Simulation summary

La₂WCrC₃ in Cm by DFT-r2SCAN → d(log moment)/d(log volume) 3.37, B 115 GPa
Hf₃NbV₈ in R3m by DFT-r2SCAN → d(log moment)/d(log volume) 6.02, B 118 GPa
La12In3Al in P4/mmm by DFT-r2SCAN → d(log moment)/d(log volume) 12.6, B 36.3 GPa
MnZr₂TiS₆ in R3 by DFT-r2SCAN → d(log moment)/d(log volume) 0.61, B 81.2 GPa
KMnPO₄ in P1̄ by r2SCAN+U → d(log moment)/d(log volume) 0.03, B 31.0 GPa
Cr8Ir in I4/mmm by DFT-r2SCAN → d(log moment)/d(log volume) 1.75, B 121 GPa
Sc₃MnAl₃Si₂ in P6̄2m by DFT-r2SCAN → d(log moment)/d(log volume) 1.08, B 102 GPa
NdCoGe in P4/nmm by DFT-r2SCAN (remark: 4f moments left out) → d(log moment)/d(log volume) 1.03, B 76.0 GPa